r2SCAN run on Al1 Ta1 (No. 129) finished: e-ph resistivity at 300 K (I ∥ ab) = 18.51 μΩ-cm, phonon-limited resistivity along the c axis at 300 K = 28.80 μΩ-cm, dimensionless electron–phonon coupling λel-ph = 0.508, conduction-electron mean free path at 300 K = 5.654 nm [experimental value: Al1 Ta1 (phase not stated): resistivity = 27 μΩ cm]
PBEsol run on Ru7Al (P-6m2) finished: e-ph resistivity at 300 K (I ∥ ab) = 9.528 μΩ-cm, phonon-limited resistivity along the c axis at 300 K = 26.17 μΩ-cm, dimensionless electron–phonon coupling λel-ph = 0.436, conduction-electron mean free path at 300 K = 7.345 nm
PBEsol run on Ir1 V1 (No. 141) finished: e-ph resistivity at 300 K (I ∥ ab) = 27.67 μΩ-cm, phonon-limited resistivity along the c axis at 300 K = 24.74 μΩ-cm, dimensionless electron–phonon coupling λel-ph = 0.548, conduction-electron mean free path at 300 K = 3.427 nm
PBEsol run on Ba1 Zn2 (No. 191) finished: e-ph resistivity at 300 K (I ∥ ab) = 31.14 μΩ-cm, phonon-limited resistivity along the c axis at 300 K = 36.90 μΩ-cm, dimensionless electron–phonon coupling λel-ph = 0.593, conduction-electron mean free path at 300 K = 4.959 nm